Calculated properties

## hexagonal Co4 Fe1 Pt1 (P6/mmm, No. 191), applied [0001]–[11-20] shear of +1.5%
PBEsol+DMFT results
calculated band gap: 0.00 eV

## triclinic CH₃F₂NOS (P-1, No. 2), biaxially strained by -1% in the (100) plane
HSE06+BSE results
binding energy of the lowest direct exciton: 3.041 eV
energy of the lowest bright exciton: 5.360 eV
refractive index at 589 nm with excitons: 1.585

## orthorhombic Cu2 S2 Se2 Si1 Zn1 (Fmm2, No. 42)
DFT-r2SCAN results
formation energy: -0.58 eV per atom

## monoclinic C₂₀H₁₄S₂ (P2₁/c, No. 14), at 2 GPa
r²SCAN+D3(BJ) results
calculated band gap: 0.95 eV

## tetragonal Mn1 Pt5 Zn4 (P4/mmm, No. 123)
DFT-PBEsol results
shear modulus (Hill average): 73.77 GPa
Young's modulus (Hill average): 197.2 GPa
elastic constant C11: 326.4 GPa
elastic constant C12: 112.0 GPa
elastic constant C13: 173.9 GPa
elastic constant C33: 242.7 GPa

## WV2O6 (P42/mnm), +1.5% uniaxial strain along [100]
DFT-r2SCAN results
net magnetic moment: 0.44 μB per atom

## hexagonal Al1 Au1 B4 (P6/mmm, No. 191), at 6 GPa
HSE12s results
density of states within about 0.2 eV of the Fermi level: 0.095 states/eV per atom

## tetragonal carbon disulfide (CS₂) (P4₂/mnm, No. 136), at 2 GPa
TASK results
remark: doubtful
hole mass (harmonic mean over directions): 0.812 m_e

## dhcp Al (P63/mmc), +2.25% biaxial strain in the (0001) plane, other dimensions held
DFT-r2SCAN results
lowest optical phonon at the zone centre (negative if imaginary): 91.84 cm⁻¹

## Na2CdGeSe2Te2 (Fmm2)
SevenNet-0 (machine-learned potential) results
formation energy: -0.60 eV per atom

## C8H12O4 (P-1), at 6 GPa
r²SCAN+D3(BJ) results
lattice constant a: 5.325 Å
lattice constant b: 5.490 Å
lattice constant c: 5.865 Å
density: 1.810 g/cm³
mean distance to the nearest neighbour: 1.115 Å
shortest distance from O to its first shell of neighbours: 0.973 Å

## trigonal F6 K1 Mn1 V1 (P312, No. 149), biaxially strained by -2% in the (0001) plane
DFT-HSE06 results
calculated band gap: 3.57 eV